DFT results

TlYS2 (space group P63/mmc, #194) was studied in DFT (r2SCAN), where its volume equals 26 Å³ per atom.

WS3 (space group Pm-3m) (+3% biaxial strain in the (001) plane) was studied in optB88-vdW (remark: without LO-TO splitting), where its highest zone-center phonon equals 367 cm⁻¹.

Within DFT-PBEsol, TiLiO3 (space group P4mm, #99) is found to have a formation energy of -2.3 eV per atom.

GaCu3 (space group Pmmm, #47) was studied in MACE-MPA-0 (machine-learned potential), where its formation energy equals -0.1 eV per atom.

LiGe3O4 (space group Cmmm, #65) (at 20 GPa) was studied in DFT-PBE, where its volume equals 10 Å³ per atom.

Within DFT-PBE, barium ferroniobate (space group Amm2, #38) (under biaxial strain of -1% in the (001) plane) is found to have a volume of 14 Å³ per atom.

hafnium zirconate (space group P-4m2, #115) (uniaxial [001] strain of +1%) was studied in DFT (r2SCAN), where its electron effective mass equals 0.95 electron masses.

A sheet of NbReS4 (+0.8% biaxial strain in its plane) was studied in DFT (r2SCAN) (remark: doubtful: the k-points may have missed a band edge, or a crossing of bands), where its electron effective mass equals 0.81 electron masses.